At the HSE level, CdSn$_{2}$O$_{5}$ (space group Cmcm) shows a net moment of 0.00 μB per atom.
According to r²SCAN+rVV10, Ba$_{9}$Hg$_{2}$Te$_{9}$ (space group I4/mmm) has a net moment of 0.00 μB per atom.
According to r²SCAN, Al$_{24}$SnGe$_{4}$TcO$_{48}$ (space group C2/m) (remark: the magnetic order is undecided) has a net moment of 0.04 μB per atom.
At the GGA-PBEsol level, MgCoIr (space group Cmcm) shows a net moment of 0.00 μB per atom.